Crystal & Space group & Case & Method & Remark & Result \\
\hline
RhIr$_3$O$_8$ & Cmmm & (001)-plane biaxial strain: -1% & vdW-DF & - & density of states N(E) averaged over approximately E$_F$ ± 0.4 eV 0.515 states/eV per atom; E$_{strain}$ 2.935 meV/atom; mean in-plane normal stress in the tension-positive convention -4.341 GPa \\
Hf$_2$ZrCN$_2$ & C2 & - & DFT (PBE) & - & cell volume per atom 12 Å^3/atom \\
AlMn & Pm$\bar{3}$m & - & SevenNet-l3i5 (machine-learned potential) & doubtful: the cell is unstable against strain in DFT & modulus of rigidity (Hill average) 39.56 GPa; polycrystalline Young's modulus (Hill) 106.2 GPa; C$_{11}$ 126.4 GPa; C$_{12}$ 104.3 GPa; C$_{44}$ 85.82 GPa; VRH Poisson's ratio 0.342 \\
AuIn$_4$ & C2/m & (100)-plane biaxial strain: -1% & PET-OMAD-S (machine-learned potential) & - & E$_{strain}$ 0.590 meV/atom; mean in-plane normal stress in the tension-positive convention -0.396 GPa \\
GeSi3 & P3m1 & - & DFT (PBE) & - & a-axis length 3.903 Å; length of lattice vector c 6.444 Å; density 3.064 g/cm³; mean nearest-neighbour distance 2.389 Å; minimum first-shell distance around Si 2.382 Å; distance from silicon to the furthest atom in its first coordination sphere 2.441 Å \\
niobium(IV) selenide (NbSe$_2$) & - & freestanding sheet, in-plane ε$_{xx}$ = ε$_{yy}$ = +1.5% & DFT (LDA) & - & WF 5.8 eV \\
GdGaAl2O6 & Cm & - & DFT (r2SCAN) & doubtful: it includes the strain energy of another functional's geometry & ΔH$_f$ -2.9 eV per atom \\
KLaTi$_2$O$_6$ & P4/mmm & (001)-plane biaxial strain: -1.2% & PET-OMat-S+D3(BJ) (machine-learned potential) & - & cell volume per atom 12 Å^3/atom \\